crystal & symmetry & case & functional & remark & result \\
\hline
Sr6AsN & No. 12 & - & r²SCAN & - & atomic volume 40.0 Å^3/atom \\
Sn3Ge8Pb & No. 156 & (11-20) in-plane biaxial strain of -2.25%, no out-of-plane cell relaxation & r²SCAN & without LO-TO splitting & highest Γ-point phonon frequency 280 1/cm \\
AuCs2I & No. 123 & - & HSE & - & density 5.298 g cm⁻³; ⟨dNN⟩ 3.896 angstrom; unit cell dimension a 4.522 angstrom; unit-cell parameter c 9.036 angstrom; ⟨dNN⟩ (I site, 8-fold coordination) 3.956 angstrom \\
BeCd3S4 & P-43m & - & DD-RSH-CAM & - & theoretical electronic band gap 3.24 eV \\
TaAl2W3 & P4/mmm & - & PET-OMat-S (machine-learned potential) & - & bulk modulus 203 GPa \\
Hg2ZnSeTe2 & Imm2 & -1.2% uniaxial strain along [100] & PET-OMAD-S (machine-learned potential) & - & softest optical mode frequency at q = 0 (negative if unstable) 14.87 1/cm \\
SnSiO4 & No. 13 & - & GGA-PBEsol & - & softest optical mode frequency at q = 0 (negative if unstable) 151.9 1/cm; relative permittivity εr (electronic contribution, averaged over directions) 4.218; average lattice thermal conductivity at 300 K 18.96 W m⁻¹ K⁻¹; orientation-averaged phonon thermal conductivity at 300 K for isotopically pure material 19.55 W m⁻¹ K⁻¹; polarization-averaged long-wavelength refractive index 2.054 \\
BiPbO2F & No. 11 & +1.5% uniaxial deformation along [001] & SevenNet-l3i5 (machine-learned potential) & - & atomic volume 19.1 Å^3/atom \\
Si7Sn & No. 121 & - & r²SCAN & - & density 3.025 g cm⁻³; ⟨dNN⟩ 2.382 angstrom; unit cell dimension a 5.577 angstrom; unit-cell parameter c 11.13 angstrom; ⟨dNN⟩ (Sn site, 4-fold coordination) 2.560 angstrom \\
ZnCd4SeTe4 & No. 119 & - & PET-OMAD-S (machine-learned potential) & - & softest optical mode frequency at q = 0 (negative if unstable) 30.09 1/cm \\
Ru2Mo2CN & No. 6 & - & r²SCAN+SOC & - & atomic volume 11.5 Å^3/atom \\
OsRb2O2F4 & No. 12 & - & GGA-PBEsol & - & atomic volume 16.4 Å^3/atom \\
MgZn5S3Se3 & P3m1 & - & r²SCAN & - & formation energy from the elements -1.02 eV/atom \\
Zn4OTe3 & No. 215 & biaxially strained by +3% in the (001) plane & vdW-DF3-opt2 & - & atomic volume 23.8 Å^3/atom \\
ThCdF6 & No. 225 & in the CaThF6 lattice & HSE & - & theoretical electronic band gap 7.45 eV \\
MgAgIn & F-43m & - & GGA-PBEsol & - & bulk modulus 59 GPa \\